DFT results

At the r2SCAN+rVV10 level, BiSSe(132) (Cmc2₁, No. 36) shows a specific surface energy of 0.47 J/m². At the DFT (r2SCAN) level, the (001) surface of CsTa13GaBi4 (Pmmm) shows a specific surface energy of 0.21 J/m². At the DFT (r2SCAN) level, Cs₂GeO₄Pd(001) (P4₂/m, No. 84) (remark: may be polar) shows a specific surface energy of 0.38 J/m². According to DFT (r2SCAN), the (111) surface of alpha-Ce (Fm-3m) has a specific surface energy of 1.20 J/m².